Simulation summary

According to r²SCAN+U, SrLaMo2O8 [I-4] has a La 5d PDOS per atom integrated over occupied states of 1.1, a lanthanum 5d band centre (filled states only, valence band top at zero) of -5.23 eV, a La 4f PDOS per atom integrated over occupied states of 0.2, a lanthanum 4f band centre (filled states only, valence band top at zero) of -4.19 eV, a Mo 4d PDOS per atom integrated over occupied states of 3.5 and a molybdenum 4d band centre (filled states only, valence band top at zero) of -6.06 eV.